DFT results

formula & symmetry & functional & K$_0$ [GPa] \\
\hline
Zr$_3$ScSi$_4$Te$_4$ & P4mm & DFT (PBEsol) & 90 \\
Al$_9$Mn$_3$Y$_2$ & Cmcm & r2SCAN meta-GGA & 93 \\
La11Rh4In9 & Cmmm & r2SCAN meta-GGA & 54 \\
Sn$_3$Pt$_2$Ca & Pn$\bar{3}$m & DFT (PBEsol) & 96 \\
TiGeF6 & P1 & r2SCAN meta-GGA & 10 \\
Ga$_3$Co$_8$Ta$_3$TiSi & Pm$\bar{3}$m & r2SCAN meta-GGA & 215 \\
GeH$_6$C$_2$P$_2$O$_6$ & P6$_3$ & r2SCAN+rVV10 & 19 \\
GdSeI & Pmmn & r2SCAN+rVV10 & 20 \\
Ti2SbTe2 & P63/mmc & r2SCAN meta-GGA & 32 \\
Ni4In3SnO12 & R3 & r2SCAN meta-GGA & 179 \\
Zr2Re7N14 & C2221 & r2SCAN meta-GGA & 229 \\
Sc$_4$Cs$_5$O$_8$ & Cmmm & r2SCAN+rVV10 & 12 \\
ScY$_7$O$_{12}$ & C2/c & r2SCAN meta-GGA & 151 \\
Al$_2$HgS$_4$ & I$\bar{4}$ & r2SCAN+rVV10 & 46 \\
NiMgLa$_2$O$_6$ & R$\bar{3}$ & r2SCAN+U & 168 \\
Hf$_{13}$Ge$_2$N$_{12}$ & R$\bar{3}$m & r2SCAN meta-GGA & 241 \\
Bi$_3$NaO$_8$ & C2/m & r2SCAN+rVV10 & 106 \\
Pt3AgSn4 & P-3m1 & r2SCAN meta-GGA & 113 \\
CaInPTe & P63mc & r2SCAN+rVV10 & 49 \\
Rh$_2$AuS$_4$ & P2/m & r2SCAN+rVV10 & 72 \\
TaFeGe & F-43m & r2SCAN meta-GGA & 177 \\
AlTe (aluminium monotelluride) & P6$_3$/mmc & r2SCAN meta-GGA & 18 \\
CaMgAl2Si2N6 & P21 & r2SCAN meta-GGA & 187 \\
Ba2SnGeO6 & Fm-3m & r2SCAN meta-GGA & 167 \\
Ta$_8$Si$_9$As$_7$ & P4mm & r2SCAN meta-GGA & 171 \\
Nb$_4$CsO$_{10}$ & C2/m & r2SCAN meta-GGA & 57 \\
KPt4Si4 & I422 & r2SCAN meta-GGA & 136 \\
Nb$_8$Hf$_4$KC$_8$Se$_8$ & P3m1 & r2SCAN meta-GGA & 55 \\
PtGaGeSe6 & Cm & r2SCAN+D4 & 49 \\
TiZr$_2$Hf$_2$C$_3$N$_2$ & Cm & r2SCAN meta-GGA & 252 \\
AlZr$_4$C$_2$ & P6$_3$/mmc & r2SCAN meta-GGA & 130 \\
Hg$_2$Ta$_3$Sc$_2$C$_4$ & P$\bar{3}$m1 & r2SCAN meta-GGA & 158 \\